Simulation summary

ordered Si0.5Sn0.5 in Imm2, +2% strain along [100], no Poisson relaxation by GFN1-xTB (tight binding) → strain energy Es 3.418 meV per atom, uniaxial stress σ (positive in tension) 1.971 GPa
KSc3VP4 in P-43m, +2.4% biaxial strain in the (001) plane by PET-OMat-S (machine-learned potential) → strain energy Es 6.112 meV per atom, average in-plane normal stress (+ tensile, − compressive) 1.473 GPa
NbCr2RuCN in Pm, (001) in-plane biaxial strain of -1% by SevenNet-0 (machine-learned potential) (remark: doubtful: it relaxed to a cell whose proportions differ from the given one's by over 8%) → strain energy Es 1.918 meV per atom, average in-plane normal stress (+ tensile, − compressive) -2.656 GPa
BN in P-6m2, (0001) in-plane biaxial strain of +1.5% by GFN1-xTB (tight binding) → strain energy Es 13.37 meV per atom, average in-plane normal stress (+ tensile, − compressive) 14.91 GPa
ordered Sn0.25Ge0.375Si0.375 in Cm, uniaxial [100] strain of -2% by GFN1-xTB (tight binding) → strain energy Es 3.236 meV per atom, uniaxial stress σ (positive in tension) -2.053 GPa
SmMn2Si2 in I4/mmm, (001) in-plane biaxial strain of -3% by MACE-MPA-0 (machine-learned potential) → strain energy Es 17.77 meV per atom, average in-plane normal stress (+ tensile, − compressive) -6.112 GPa
PbF2 in Fm-3m, (001) in-plane biaxial strain of +1.2% by PET-OMAD-S (machine-learned potential) → strain energy Es 1.399 meV per atom, average in-plane normal stress (+ tensile, − compressive) 1.081 GPa
ordered Cd0.5Zn0.5SnO3 in R3, (0001) in-plane biaxial strain of +0.5% by SevenNet-0 (machine-learned potential) → strain energy Es 0.539 meV per atom, average in-plane normal stress (+ tensile, − compressive) 1.364 GPa
SrHfO3 in P4/mbm, uniaxial [110] strain of -0.75% by CHGNet 0.3.0+D3(BJ) (machine-learned potential) → strain energy Es 0.631 meV per atom, uniaxial stress σ (positive in tension) -1.900 GPa
ordered Cd0.25Zn0.75S0.75Se0.25 in P3m1, (0001) in-plane biaxial strain of +1.5% by vdW-DF → strain energy Es 3.425 meV per atom, average in-plane normal stress (+ tensile, − compressive) 1.408 GPa
GeSi5C5Sn in Pm, (001) in-plane biaxial strain of +1% by PET-MAD-S 1.6 (machine-learned potential) → strain energy Es 2.794 meV per atom, average in-plane normal stress (+ tensile, − compressive) 3.574 GPa
ordered PbZr0.5Ti0.5O3 in Pmm2, +1.5% strain along [100], no Poisson relaxation by PBEsol → strain energy Es 2.011 meV per atom, uniaxial stress σ (positive in tension) 3.221 GPa